DFT results

* ordered Ga$_{0.5}$Al$_{1.5}$O$_{3}$ (R3), Hg$_{Ga}$ center, 1/4 substitution: PBEsol lattice parameter a 4.884 Å, cell length c 13.21 Å, avg. dopant–NN distance (6 neighbors) 2.226 Å, change in average atomic volume 2.684 %
* LiMg$_{2}$(0001) surface (P6$_{3}$/mmc), 15.1-Å-thick slab: PBE+D3(BJ) (remark: doubtful) density of states within about 0.2 eV of the Fermi energy 0.482 states/eV per atom
* CdHg$_{2}$S$_{3}$(11-20) surface (P3m1), 4.2-Å-thick slab: PBE electron affinity 4.26 eV
* BiSbSe$_{3}$ (Cm), sheet, 1 layer thick: HSE06@PBE calculated smallest direct gap 1.629 eV
* CuCl (copper(I) chloride) (P4$_{2}$/ncm), sheet, 1 layer thick: HSE06 electron affinity 2.74 eV
* Al4SbAs3 (P-43m): B3LYP calculated E$_{g}$ 2.05 eV
* MgCr$_{2}$O$_{4}$ (magnesium chromite) (I4$_{1}$/amd), neutral Vac$_{Cr}$ center, 28-atom supercell, elemental reference states: PBE (remark: doubtful: it includes the strain energy of another functional's geometry) formation energy E$_{f}$ 5.10 eV
* Zr$_{4}$CN$_{3}$ (C2/m): r2SCAN+D3(BJ) (remark: doubtful: it includes the strain energy of another functional's geometry) formation energy per atom -1.71 eV/atom
* Pt4S3Se5 (P3m1), Fe substituting for Pt (site 4 of 4), 1 in 12: rev-vdW-DF2 substitution energy E$_{sub}$ 0.15 eV
* BiSbSTe$_{2}$ (R3m), sheet, 2-layer stack: LDA+SOC (remark: doubtful: the gap is so narrow that the bands may be crossed or inverted) calculated smallest direct gap 0.158 eV
* Mg4ZnO5 (R-3m), neutral Mg vacancy (site 1 of 2), 40-atom cell: PBE average displacement of first-nearest-neighbor atoms away from the defect site 0.112 Å, maximum change in position of a host atom 0.115 Å
* Ca12SiGe3O4 (Pmm2): rSCAN (remark: doubtful: it includes the strain energy of another functional's geometry) formation energy per atom -1.72 eV/atom
* Ta3CN2 (Amm2): PBE mean atomic volume 11.8 Å^3/atom
* ordered Ga$_{0.25}$Al$_{0.75}$N (P3m1), neutral N$_{i}$ center, +3% biaxial strain in the (0001) plane, 32-atom supercell: PBEsol (remark: doubtful) net magnetic moment of the simulation cell (spin only) 1 Bohr magnetons
* ordered Sn$_{0.3}$Ge$_{0.6}$Si$_{0.1}$ (Cm), neutral Li$_{i}$ center, 30-atom supercell, elemental reference states: r2SCAN (remark: doubtful: it includes the strain energy of another functional's geometry) formation energy E$_{f}$ -0.13 eV
* CsGeBr$_{2}$Cl(010) surface (Cm), 8.0-Å-thick slab: PBE ionization potential (IP) 6.00 eV
* ordered InSb$_{0.5}$As$_{0.5}$(010) surface (Cm), 20.1-Å-thick slab: r2SCAN ionization potential (IP) 4.88 eV
* Co3NiSiGe (Pm): MACE-MPA-0 (machine-learned potential) transverse sound velocity v$_{t}$ of the polycrystalline aggregate 3.151 km/s, Debye characteristic temperature from elastic data 470.6 K
* SnSi$_{4}$Ge$_{2}$C$_{3}$ (Cm): PBE density of states within about 0.4 eV of the Fermi energy 0.113 states/eV per atom, excess enthalpy over a mechanical mixture of Cm SnSi$_{4}$Ge$_{5}$ and Cm SnSi$_{4}$C$_{5}$ 257.5 meV atom⁻¹
* CuInPI (I212121): PBE lattice parameter a 5.873 Å, lattice parameter b 6.116 Å, cell length c 12.52 Å
* BiTeI (bismuth telluroiodide) (P3m1), sheet, 2-layer stack: r2SCAN+D3(BJ) hole effective mass (harmonic mean over directions) 0.861 m0
* PdSn (Pnma): MACE-MPA-0 (machine-learned potential) formation energy per atom -0.53 eV/atom
* Zr3C2 (R-3c): LDA density of states within about 0.4 eV of the Fermi energy 0.637 states/eV per atom
* HfSnSi$_{2}$O$_{8}$ (Immm): TASK hole effective mass (harmonic mean over directions) 1.808 m0